formula	case	method	remark	mean nearest-neighbor distance of Br [Å]	displacement of Br from the lattice site [Å]	mean nearest-neighbor distance of the replaced atom in the undoped host [Å]
ZnTe (F-43m) with Br on 3.12% of the Te sites (5.6×10²⁰ cm⁻³)	periodic array of neutral dopants, at the undoped r2SCAN+rVV10 lattice, site symmetry -43m	r2SCAN meta-GGA	not checked against measurements	2.714	0.00	2.633